Computed values

When a Ga atom (neighbours O at 1.80, 1.83 and 1.94 Å; H at 1.58 Å; nearest metal Zn at 2.93 Å; 1.58 Å from the defect) at an O vacancy holding two H (charge +2; as one H on metal and a hydroxyl; the missing O was bonded to 1 In, 1 Ga and 2 Zn; nearest metals Ga at 1.8 Å, Zn at 2.1 Å, In at 2.5 Å, Zn at 2.9 Å and Zn at 3.5 Å) in amorphous oxide with a metal composition of In:Ga:Zn = 4:2:3 is calculated with r²SCAN (remark: not checked against measurements; a learned potential made the glass; without the cell's charged background, about 0.2 eV higher per unit of positive charge; with the core hole its sign may differ), the initial-state Ga 1s core-level binding energy shift relative to the Ga average in the defect-free film is 0.60 eV and the Ga 1s binding energy shift without final-state effects, relative to the same atom in the absence of the defect is 0.65 eV.
We ran r²SCAN on a Ga atom (neighbours O at 1.85, 1.85 and 1.88 Å; H at 1.64 Å; nearest metal Ga at 3.03 Å; 1.64 Å from the defect) at an O vacancy holding two H (charge +2; as one H on metal and a hydroxyl; the missing O was bonded to 1 In, 1 Ga and 1 Zn; nearest metals Ga at 1.8 Å, In at 2.1 Å, Zn at 2.6 Å, Ga at 3.1 Å and Zn at 3.8 Å) in amorphous InGaZnO4 of low density (4.75 g/cm³) (remark: not checked against measurements; a learned potential made the glass; without the cell's charged background, about 0.2 eV higher per unit of positive charge; with the core hole its sign may differ) and found that its initial-state Ga 1s core-level binding energy shift relative to the Ga average in the defect-free film is 1.11 eV and its Ga 1s binding energy shift without final-state effects, relative to the same atom in the absence of the defect is 1.01 eV.